compound, symmetry, theory, result
monoclinic Ba8FeNb6O24, C2/m, r2SCAN+U, electron occupation of the 5p subshell per barium atom 5.9; band center ε_5p − E_VBM of occupied Ba states -11.98 eV; electron occupation of the 3d subshell per iron atom 6.1; band center ε_3d − E_VBM of occupied Fe states -3.61 eV; electron occupation of the 4d subshell per niobium atom 2.6; band center ε_4d − E_VBM of occupied Nb states -4.90 eV
monoclinic Na2CeSbTe4, P2/m, r2SCAN+rVV10 shifted to the HSE06 gap, "index of refraction at 589 nm almost perpendicular to the ab-plane 2.99; 589 nm refractive index along an indicatrix axis inclined at 3° to a 3.35; n (E ∥ b, λ = 589 nm) 3.42"
β-molybdenum disilicide, P6222, GW (G₀W₀@HSE06), computed minimum direct band gap 0.90 eV; QP renormalization factor Z_VBM 0.78; CBM quasiparticle weight Z 0.79; bandgap calculated with spin–orbit coupling (SOC) 0.36 eV; computed direct band gap with SOC 0.90 eV
hexagonal Sc3Ti, P63/mmc, DFT-r2SCAN, ρλ along the worst axis 27.3 ×10⁻¹⁶ Ω m²
KCa2ReN4, Pmn21, DFT-r2SCAN, average volume per atom 17.5 Å³/atom
orthorhombic Ba3PtAg, Cmmm, DFT-r2SCAN, Ba 5d projected DOS at the Fermi level (states/eV per Ba atom) 0.60; Pt 5d projected DOS at the Fermi level (states/eV per Pt atom) 0.048; Ag 4d projected DOS at the Fermi level (states/eV per Ag atom) 0.014
trigonal Eu2H3I, P-3m1, DFT-r2SCAN, m(Eu) 6.67 μB
K2MnHf2Te6, C2/m, r2SCAN+rVV10, average volume per atom 33.5 Å³/atom